DFT results

ZnIn2S4 in No. 82 / r2SCAN+rVV10 / density: 4.24 g/cm³ / energy above competing phases: 30 meV/atom / cohesive energy: 3.56 eV/atom; vs measured: ZnIn2S4 ((III)a layered polytype, R3m): density = 4.42 g/cm³
HfRh in Pm-3m / r2SCAN+rVV10 / density: 13.71 g/cm³ / energy above competing phases: 66 meV/atom / cohesive energy: 7.13 eV/atom / states at Fermi level: 0.86 per eV per atom
NiBe4Al in F-43m / r2SCAN meta-GGA / density: 3.74 g/cm³ / energy above competing phases: -46 meV/atom / cohesive energy: 4.21 eV/atom / states at Fermi level: 0.21 per eV per atom
SrSiO3 in Pm-3m / r2SCAN meta-GGA / density: 5.55 g/cm³ / energy above competing phases: 278 meV/atom / cohesive energy: 5.99 eV/atom; vs measured: SrSiO3 (hexagonal SrSiO3): density = 3.65 g/cm³ (single crystal)
Sr3B2N4 in No. 221 / r2SCAN meta-GGA / density: 3.81 g/cm³ / energy above competing phases: 7 meV/atom / cohesive energy: 5.38 eV/atom; vs measured: Sr3B2N4 (α, cubic, Im-3m): density = 3.8 g/cm³ (calculated from X-ray cell)
ZrPd in P4/nmm / DFT (PBEsol) / density: 9.06 g/cm³ / states at Fermi level: 0.77 per eV per atom
LaTiRh in No. 129 / r2SCAN meta-GGA / density: 7.24 g/cm³ / energy above competing phases: 57 meV/atom / cohesive energy: 5.27 eV/atom / states at Fermi level: 1.10 per eV per atom
kyawthuite (BiSbO4) / r2SCAN+rVV10 / density: 8.48 g/cm³ / energy above competing phases: -81 meV/atom / cohesive energy: 4.38 eV/atom
MgHg2CdS4 in No. 115 / r2SCAN+rVV10 / density: 5.61 g/cm³ / energy above competing phases: 39 meV/atom / cohesive energy: 2.82 eV/atom
LaRh3Be in Pm-3m / r2SCAN meta-GGA / density: 9.45 g/cm³ / energy above competing phases: 151 meV/atom / cohesive energy: 5.35 eV/atom / states at Fermi level: 0.88 per eV per atom
CsI in No. 225 / r2SCAN+rVV10 / density: 3.80 g/cm³ / energy above competing phases: 39 meV/atom / cohesive energy: 2.86 eV/atom; vs measured: CsI (Pm-3m): density = 4.51 g/cm³ (298 K, unactivated), cohesive energy = 534 kJ/mol (heats of formation)
LiTi2S4 in No. 156 / vdW-DF-cx / density: 3.23 g/cm³ / energy above competing phases: 23 meV/atom / states at Fermi level: 0.46 per eV per atom
CsDy(SO4)2 in No. 164 / r2SCAN meta-GGA / density: 3.65 g/cm³ / energy above competing phases: -25 meV/atom
ZnPoO3 in No. 161 / r2SCAN+D4 / density: 8.25 g/cm³ / energy above competing phases: 47 meV/atom
AgCdInS3 in No. 1 / r2SCAN meta-GGA / density: 4.80 g/cm³ / energy above competing phases: 14 meV/atom / cohesive energy: 3.17 eV/atom
Ba2N in No. 166 / vdW-DF3-opt2 / density: 4.74 g/cm³ / states at Fermi level: 0.789 per eV per atom